DFT results

We ran LAK with a full core hole on r2SCAN geometries on an O atom (neighbours Ga at 1.90 Å (which has 4 O), Zn at 2.14 Å (4 O), In at 2.18 Å (4 O), Zn at 2.22 Å (4 O); 2.51 Å from the defect) at an O vacancy (charge +2; the missing O was bonded to 1 Ga and 3 Zn; nearest metals Zn at 2.1 Å, Zn at 2.1 Å, Ga at 2.1 Å, Zn at 2.3 Å and Ga at 3.1 Å) in amorphous InGaZnO4 (broadening width 1 eV, energies corrected to reproduce the experimental peak in ZnO) (remark: not checked against measurements; a learned potential made the glass) and found that its oxygen K-edge photoabsorption cross section at peak 1 of 3 is 1.22 Mb, its O K-edge XAS intensity at the top of peak 2 of 3 (as a cross section) is 0.85 Mb and its O K-edge XANES peak cross-section (peak 3 of 3) is 0.44 Mb.
When an O atom (neighbours Ga at 1.87 Å (which has 4 O), Zn at 1.95 Å (4 O), In at 2.15 Å (6 O), In at 2.24 Å (6 O)) in amorphous mixed oxide of indium, gallium and zinc in the atomic proportions 1:3:2 (quenched structure 2, no defects, broadening of 1 eV, energy axis shifted so the ZnO peak matches experiment) is calculated with LAK with a full core hole on r2SCAN geometries (remark: not checked against measurements; a learned potential made the glass), the oxygen K-edge photoabsorption cross section at peak 1 of 2 is 1.10 Mb and the O K-edge XAS intensity at the top of peak 2 of 2 (as a cross section) is 0.81 Mb.
When an O atom (neighbours Ga at 1.93 Å (which has 5 O), In at 2.09 Å (5 O), In at 2.13 Å (4 O), In at 2.50 Å (7 O)) in amorphous In-Ga-Zn oxide (In:Ga:Zn = 10:1:1) (defect-free, quenched sample 3, 1 eV broadening, energy scale calibrated to ZnO's measured peak) is calculated with r2SCAN with half a core hole (remark: not checked against measurements; a learned potential made the glass), the oxygen K-edge photoabsorption cross section at peak 1 of 2 is 1.34 Mb and the O K-edge XAS intensity at the top of peak 2 of 2 (as a cross section) is 0.75 Mb.
We ran r2SCAN with half a core hole on an O atom (neighbours Zn at 2.04 Å (which has 4 O), In at 2.07 Å (5 O), In at 2.14 Å (5 O), In at 2.28 Å (6 O)) in amorphous oxide of In and Zn in the atomic ratio 1:1 (quenched structure 3, no defects, broadening of 1 eV, energy axis shifted so the ZnO peak matches experiment) (remark: not checked against measurements; a learned potential made the glass) and found that its oxygen K-edge photoabsorption cross section at peak 1 of 2 is 1.08 Mb and its O K-edge XAS intensity at the top of peak 2 of 2 (as a cross section) is 1.00 Mb.
We ran LAK with a full core hole on r2SCAN geometries on an O atom (neighbours Ga at 1.81 Å (which has 4 O), Ga at 1.89 Å (5 O), In at 2.16 Å (6 O)) in amorphous oxide of In and Ga in the atomic ratio 1:1 (quenched structure 3, no defects, broadening of 1 eV, energy axis shifted so the ZnO peak matches experiment) (remark: not checked against measurements; a learned potential made the glass) and found that its oxygen K-edge photoabsorption cross section at peak 1 of 2 is 1.24 Mb and its O K-edge XAS intensity at the top of peak 2 of 2 (as a cross section) is 0.78 Mb.
We ran r2SCAN with half a core hole on an O atom (neighbours Ga at 1.85 Å (which has 4 O), In at 2.24 Å (6 O), In at 2.25 Å (5 O)) in amorphous oxide of In and Ga in the atomic ratio 3:1 (quenched structure 3, no defects, broadening of 1 eV, energy axis shifted so the ZnO peak matches experiment) (remark: not checked against measurements; a learned potential made the glass) and found that its oxygen K-edge photoabsorption cross section at peak 1 of 3 is 0.99 Mb, its O K-edge XAS intensity at the top of peak 2 of 3 (as a cross section) is 0.93 Mb and its O K-edge XANES peak cross-section (peak 3 of 3) is 0.71 Mb.
When an O atom (neighbours Ga at 1.81 Å (which has 5 O), Ga at 1.90 Å (6 O), Ga at 2.23 Å (5 O)) in amorphous Ga2O3 (quenched structure 3, no defects, broadening of 1 eV, energy axis shifted so the ZnO peak matches experiment) is calculated with LAK with a full core hole on r2SCAN geometries (remark: not checked against measurements; a learned potential made the glass), the oxygen K-edge photoabsorption cross section at peak 1 of 3 is 0.99 Mb, the O K-edge XAS intensity at the top of peak 2 of 3 (as a cross section) is 0.77 Mb and the O K-edge XANES peak cross-section (peak 3 of 3) is 0.93 Mb.
When an O atom (neighbours Zn at 1.89 Å (which has 4 O), Zn at 1.91 Å (4 O), Zn at 2.07 Å (3 O), In at 2.21 Å (7 O); 2.88 Å from the defect) at an O vacancy (charge 0; the missing O was bonded to 1 In and 3 Zn; nearest metals In at 1.5 Å, Zn at 1.5 Å, Zn at 2.4 Å, Zn at 2.9 Å and In at 3.5 Å) in amorphous mixed oxide of indium, gallium and zinc in the atomic proportions 5:1:6 (broadening width 1 eV, energies corrected to reproduce the experimental peak in ZnO) is calculated with r2SCAN with half a core hole (remark: not checked against measurements; a learned potential made the glass; it may ionize in a larger cell), the oxygen K-edge photoabsorption cross section at peak 1 of 4 is 0.99 Mb, the O K-edge XAS intensity at the top of peak 2 of 4 (as a cross section) is 1.00 Mb, the O K-edge XANES peak cross-section (peak 3 of 4) is 0.86 Mb and the absolute height of the 4th of 4 oxygen K-edge XAS peaks is 0.50 Mb.
When an O atom (neighbours Zn at 2.03 Å (which has 4 O), In at 2.09 Å (5 O), In at 2.12 Å (5 O), In at 2.34 Å (6 O); 2.43 Å from the defect) at an O vacancy (charge +2; the missing O was bonded to 2 In and 2 Zn; nearest metals In at 2.4 Å, Zn at 2.7 Å, In at 2.8 Å, Zn at 3.2 Å and In at 3.6 Å) in amorphous mixed oxide of indium, gallium and zinc in the atomic proportions 2:1:2 (broadening width 1 eV, energies corrected to reproduce the experimental peak in ZnO) is calculated with r2SCAN with a full core hole (remark: not checked against measurements; a learned potential made the glass; includes a lasting rearrangement of the glass), the oxygen K-edge photoabsorption cross section at peak 1 of 2 is 1.05 Mb and the O K-edge XAS intensity at the top of peak 2 of 2 (as a cross section) is 0.80 Mb.
We ran r2SCAN with a full core hole on an O atom (neighbours Ga at 1.86 Å (which has 4 O), Zn at 1.99 Å (4 O), In at 2.24 Å (5 O)) in amorphous mixed oxide of indium, gallium and zinc in the atomic proportions 1:2:1 (quenched structure 3, no defects, broadening of 1 eV, energy axis shifted so the ZnO peak matches experiment) (remark: not checked against measurements; a learned potential made the glass) and found that its oxygen K-edge photoabsorption cross section at peak 1 of 3 is 1.24 Mb, its O K-edge XAS intensity at the top of peak 2 of 3 (as a cross section) is 0.82 Mb and its O K-edge XANES peak cross-section (peak 3 of 3) is 0.31 Mb.
We ran LAK with a full core hole on r2SCAN geometries on an O atom (neighbours Ga at 1.88 Å (which has 5 O), In at 2.07 Å (6 O), In at 2.20 Å (6 O)) in amorphous mixed oxide of indium, gallium and zinc in the atomic proportions 2:1:1 (quenched structure 1, no defects, broadening of 1 eV, energy axis shifted so the ZnO peak matches experiment) (remark: not checked against measurements; a learned potential made the glass) and found that its oxygen K-edge photoabsorption cross section at peak 1 of 4 is 1.20 Mb, its O K-edge XAS intensity at the top of peak 2 of 4 (as a cross section) is 0.59 Mb, its O K-edge XANES peak cross-section (peak 3 of 4) is 0.57 Mb and its absolute height of the 4th of 4 oxygen K-edge XAS peaks is 0.56 Mb.
When an O atom (neighbours Ga at 1.90 Å (which has 5 O), In at 2.09 Å (6 O), In at 2.14 Å (6 O)) in amorphous mixed oxide of indium, gallium and zinc in the atomic proportions 5:1:3 (quenched structure 3, no defects, broadening of 1 eV, energy axis shifted so the ZnO peak matches experiment) is calculated with LAK with a full core hole on r2SCAN geometries (remark: not checked against measurements; a learned potential made the glass), the oxygen K-edge photoabsorption cross section at peak 1 of 2 is 1.10 Mb and the O K-edge XAS intensity at the top of peak 2 of 2 (as a cross section) is 0.55 Mb.
When an O atom (neighbours Ga at 1.84 Å (which has 4 O), In at 2.10 Å (5 O), In at 2.13 Å (5 O)) in amorphous mixed oxide of indium, gallium and zinc in the atomic proportions 4:2:3 (quenched structure 2, no defects, broadening of 1 eV, energy axis shifted so the ZnO peak matches experiment) is calculated with LAK with a full core hole on r2SCAN geometries (remark: not checked against measurements; a learned potential made the glass), the oxygen K-edge photoabsorption cross section at peak 1 of 3 is 0.72 Mb, the O K-edge XAS intensity at the top of peak 2 of 3 (as a cross section) is 0.60 Mb and the O K-edge XANES peak cross-section (peak 3 of 3) is 0.87 Mb.
When an O atom (neighbours Zn at 1.95 Å (which has 4 O), Zn at 2.13 Å (4 O), In at 2.18 Å (5 O), In at 2.30 Å (6 O); 2.21 Å from the defect) at an O vacancy (charge +2; the missing O was bonded to 1 In and 4 Zn; nearest metals Zn at 2.0 Å, Zn at 2.0 Å, In at 2.3 Å, Zn at 2.8 Å and Zn at 2.9 Å) in amorphous oxide of In and Zn in the atomic ratio 1:3 (broadening width 1 eV, energies corrected to reproduce the experimental peak in ZnO) is calculated with r2SCAN with half a core hole (remark: not checked against measurements; a learned potential made the glass), the oxygen K-edge photoabsorption cross section at peak 1 of 4 is 1.32 Mb, the O K-edge XAS intensity at the top of peak 2 of 4 (as a cross section) is 1.05 Mb, the O K-edge XANES peak cross-section (peak 3 of 4) is 0.63 Mb and the absolute height of the 4th of 4 oxygen K-edge XAS peaks is 0.45 Mb.
We ran r2SCAN with a full core hole on an O atom (of a hydroxyl; neighbours Ga at 2.15 Å (which has 5 O), In at 2.16 Å (5 O); H at 0.967 Å; 0.97 Å from the defect) at interstitial H (charge +1; as a hydroxyl; nearest metals Ga at 2.6 Å, In at 2.6 Å, In at 2.6 Å, In at 3.0 Å and Zn at 3.2 Å) in amorphous In-Ga-Zn oxide (In:Ga:Zn = 3:1:1) (1 eV broadening, energy scale calibrated to ZnO's measured peak) (remark: not checked against measurements; a learned potential made the glass) and found that its oxygen K-edge photoabsorption cross section at peak 1 of 3 is 1.01 Mb, its O K-edge XAS intensity at the top of peak 2 of 3 (as a cross section) is 1.09 Mb and its O K-edge XANES peak cross-section (peak 3 of 3) is 0.73 Mb.
When an O atom (neighbours In at 2.05 Å (which has 6 O), In at 2.11 Å (5 O), In at 2.20 Å (6 O)) in amorphous mixed oxide of indium, gallium and zinc in the atomic proportions 3:1:2 (quenched structure 3, no defects, broadening of 1 eV, energy axis shifted so the ZnO peak matches experiment) is calculated with r2SCAN with half a core hole (remark: not checked against measurements; a learned potential made the glass), the oxygen K-edge photoabsorption cross section at peak 1 of 2 is 1.26 Mb and the O K-edge XAS intensity at the top of peak 2 of 2 (as a cross section) is 0.89 Mb.
We ran r2SCAN with a full core hole on an O atom (neighbours Zn at 1.91 Å (which has 4 O), Zn at 1.98 Å (4 O), In at 2.04 Å (4 O), In at 2.32 Å (6 O)) in amorphous mixed oxide of indium, gallium and zinc in the atomic proportions 1:1:2 (quenched structure 4, no defects, broadening of 1 eV, energy axis shifted so the ZnO peak matches experiment) (remark: not checked against measurements; a learned potential made the glass) and found that its oxygen K-edge photoabsorption cross section at peak 1 of 3 is 0.89 Mb, its O K-edge XAS intensity at the top of peak 2 of 3 (as a cross section) is 0.96 Mb and its O K-edge XANES peak cross-section (peak 3 of 3) is 0.51 Mb.
When an O atom (neighbours Zn at 1.97 Å (which has 4 O), Zn at 1.99 Å (4 O), Zn at 2.01 Å (4 O), Zn at 2.03 Å (4 O)) in amorphous mixed oxide of indium, gallium and zinc in the atomic proportions 1:1:4 (quenched structure 3, no defects, broadening of 1 eV, energy axis shifted so the ZnO peak matches experiment) is calculated with r2SCAN with half a core hole (remark: not checked against measurements; a learned potential made the glass), the oxygen K-edge photoabsorption cross section at peak 1 of 2 is 1.74 Mb and the O K-edge XAS intensity at the top of peak 2 of 2 (as a cross section) is 0.52 Mb.